When Mg3AgB4 (space group P-6m2) is calculated with r²SCAN, the mass density is 3.94 g/cm^3, the energy relative to competing phases is 30 meV/atom, the E_coh is 4.25 eV per atom and the density of states at the Fermi level is 0.21 per eV per atom.
When the hafnium tungsten carbide Hf3WC4 (space group Pm-3m, No. 221) is calculated with r²SCAN, the mass density is 13.49 g/cm^3, the energy relative to competing phases is 112 meV/atom, the E_coh is 7.94 eV per atom and the density of states at the Fermi level is 0.27 per eV per atom.